Calculated properties

r2SCANh gives the yttrium gold scandium sulfide YAu8Sc7S16 [R-3m, no. 166] a static εr of 11.0.